First-principles data

Ca2Pd9Bi in P4/mmm, No. 123 / HSE / average DOS within approximately ±0.4 eV of the Fermi level: 0.346 states/eV per atom